Simulation summary

[DFT-r2SCAN] Ra2CuWO6 [No. 139]: conduction-band effective mass = 3.00 m₀